DFT results

[r2SCAN+rVV10] SiH3(NMe2) adsorbed on AlN(0001), with three F for every four top Al atoms, molecular adsorption, coverage 1.00 nm⁻² (remark: the slab has an unscreened polarization field; a bond of the surface opens): closest bonding distance of adsorbate N to surface Al = 2.07 Å, maximum adsorption-induced Si–N bond length change = 0.116 Å, maximum adsorption-induced C–N bond length change = 0.077 Å, maximum adsorption-induced Si–H bond length change = 0.048 Å
[r²SCAN] non-crystalline In-Ga oxide of metal composition In:Ga = 3:1, O atom (bonded to 4 In; 2.59 Å from the defect) at interstitial H (charge -1; as H on metal; nearest metals In at 1.9 Å, In at 2.0 Å, Ga at 2.7 Å, In at 3.2 Å and In at 3.2 Å) (remark: such values missed their lab check; a learned potential made the glass; usually not the lowest form at this charge; includes a lasting rearrangement of the glass): ¹⁷O quadrupole coupling C_Q (eQV_zz/h) = 2.59 MHz, electric field gradient asymmetry parameter = 0.50
[HISS] hydrogen interstitial defect in a-Sn-Zn-O, Sn/Zn = 1/1 (remark: a learned potential made the glass; not checked against measurements; in r2SCAN it would probably ionise first at some sites): standard deviation of the easiest single hop's barrier height over sites, for H hopping from metal to metal in charge state -1 = 0.51 eV
[RPBE] C diffusion along the coincidence interface of Mo(110) with Si-terminated 3C-SiC(111), matched at 6:5 surface cells, rotated by 19.5°, SiC strained by 2.3% and 0.2% (remark: the same calculation in r2SCAN missed its lab check; an idealized interface): Em of interstitial C along [-111] = 1.16 eV, Em of interstitial C along [1-12] = 1.68 eV
[rev-vdW-DF2] reaction Pt(CH3)3(Cp)* → Pt(CH3)3* + (Cp)* on Si-terminated PtSi(011) (axes b < a < c) precovered with 3.8 N(CH3)2 per nm², supercell area of 1.58 nm² (remark: this method missed its lab check on clean surfaces' barriers; the clean surface's value is doubtful; DFT didn't follow the whole path; it binds differently on the clean surface): transition-state destabilisation relative to the clean surface, both energies referenced to the gas (positive = less stable) = 0.79 eV
[r²SCAN] SiC (F-43m), O on C's site at the Si core of the Lomer edge dislocation, Burgers vector 1/2⟨110⟩, line along ⟨110⟩, glide plane (001), core structure: 5/7 ring, one defect per 12.3 Å of line (remark: this method missed its lab check in Si; the crystal between the cell's cores is strongly sheared): Eb to the dislocation (Eb > 0 attractive), EF − E_VBM = 0.34 eV = 1.48 eV, Eb to the dislocation (Eb > 0 attractive), EF − E_VBM = 1.66 eV = 1.99 eV
[rev-vdW-DF2//r2SCAN+rVV10] Si(110) surface with all other surface sites capped by H, reaction Cl* + H* → HCl(g) (recombinative desorption) at two top atoms that face each other across a trough (Si-Cl and Ge-H), 1.25 nm² supercell (remark: not checked against measurements): ΔE_rxn (separated products) = 2.75 eV, reaction energy, final state = products on the surface before desorption = 2.53 eV, E_des of the gaseous product = 0.22 eV
[PBEsol on HSE06 geometries] monoclinic hafnium(IV) oxide (P2_1/c, no. 14), (Y_Hf–W_Hf) defect complex, charge 0, spin 1/2, about C1 symmetry, nucleus: Y with 7 O at 2.16 to 2.35 Å, part of the defect, 3.31 Å from the atom with the most spin: N↑ − N↓ in the atom's Voronoi cell = 0.001 electrons
[transition-state theory on HSE06//r2SCAN+rVV10 with r2SCAN+rVV10's prefactor] isolated Al adatom on single-layer hexagonal BN (remark: the same calculation in r2SCAN+rVV10 missed its lab check on barriers; only a scale, as the barrier is under 3 kT): jump rate per path along the easiest diffusion direction at 25 °C = 5.8e+11 s⁻¹, jump rate per path along the easiest diffusion direction at 100 °C = 6.7e+11 s⁻¹, jump rate per path along the easiest diffusion direction at 250 °C = 8.1e+11 s⁻¹, jump rate per path along the easiest diffusion direction at 400 °C = 8.9e+11 s⁻¹
[r²SCAN] monoclinic zirconium(IV) oxide (P2_1/c, no. 14), (Sc_Zr–Cl_O) defect complex, charge +2, on the O site with 3 Zr at 2.05 to 2.16 Å, atom: Sc with 6 O at 2.00 to 2.34 Å and 1 Cl at 2.45 Å, part of the defect: ground-state Bader charge of Sc = 2.04 e
[DD-PBE0 on HSE06 geometries] tetragonal strontium titanium trioxide, point defect W_Ti, charge +1, spin 1/2, about C1 symmetry, nucleus: Ti with 6 O at 1.89 to 2.00 Å, 3.92 Å from the atom with the most spin (remark: hardly checked against measurements for such a metal; some of the distortion may be the host's own; the orbital term is left out, and may be large): axial component of the ⁴⁷Ti hyperfine tensor, (A∥ − a_iso)/2 = 1.45 MHz
[r2SCAN+rVV10] ordered Ga0.5Al0.5Sb (P-4m2, no. 115), point defect As_i, ordered alloy: shortest As–Ga separation, defect charge +1 = 2.36 Å, shortest As–Ga separation, defect charge 0 = 2.42 Å, shortest As–Ga separation, defect charge -1 = 2.39 Å